Calculated properties

MS-PBEl predicts that As₄La₂NiPd₃ [C222] has a calculated Eg of 0.00 eV.
HSE06 gives As₂CaCs₂Mg [P4̄m2] a calculated Eg of 1.86 eV.
LDA predicts that CsKNaSb [P3̄m1] has a hole eff. mass (directional harmonic avg.) of 0.794 m₀.
MACE-MPA-0 (machine-learned potential) predicts that C₂Hf₃In₂Zr [P3m1] has an isotropic shear modulus μ (Hill approximation) of 82.74 GPa, an isotropic Young's modulus in the Voigt–Reuss–Hill (VRH) scheme of 205.8 GPa, an elastic modulus C11 of 245.9 GPa, an elastic modulus C12 of 86.40 GPa, an elastic modulus C13 of 71.16 GPa and an elastic modulus C33 of 253.1 GPa.
GLLB-SC gives BaCu₂HfS₄ [I222] a calculated smallest direct gap of 3.174 eV.
MS2 predicts that As₂Cr [P6₃/mmc] has a volume per atom of 16.8 Å3/atom.
r²SCAN+D3(BJ) gives CsF₆Os [R3̄m] (strained +2.4% in shear between [11̄00] and [112̄0]) a maximum site-projected spin moment of 1.669 μ_B, a strain energy Es of 0.376 meV atom⁻¹ and a shear stress τ of 0.276 GPa.
PET-OMat-S (machine-learned potential) gives Sc4AsP2Te [Cmmm] a min. optical phonon freq. at Γ (imag. as negative) of 101.6 cm-1.
PET-OMat-S (machine-learned potential) gives AgAl₃Ti₂ [Cmmm] (remark: without LO-TO splitting) a highest Γ-point phonon frequency of 329 cm-1.
r2SCAN predicts that AlN₃Sc₂ [P3̄m1] (+1.6% (0001) biaxial strain) has an out-of-plane strain ε⊥ for the (0001) orientation of -0.587 %.
HISS predicts that Pd3Zn [Pm-3m] (remark: doubtful) has a density of states within about 0.2 eV of the Fermi energy of 0.633 states/eV per atom and an average vF of 4.498 10⁵ m/s.
HSE06 predicts that Pt8Ag [I4/mmm] has a volume per atom of 15.3 Å3/atom.